Simulation summary

Compound, System, Theory, Remark, Switching barrier [meV per formula unit], "Energy of the reversed state relative to the start, with the dopants left in place [meV per formula unit]", Spontaneous polarization (half the charge switched along c) [μC/cm²]
polar orthorhombic (Pca21) Hf0.5Zr0.5O2 with Fe on 6.25% of the cation sites and compensating vacancies on 1.56% of the O sites, "stress-free, one quasi-random Hf15Zr15Fe2O63 cell, uniform polarization reversal through the tetragonal structure", r²SCAN, not checked against measurements; the tetragonal structure is distorted, 45.2, 8.5, 47.2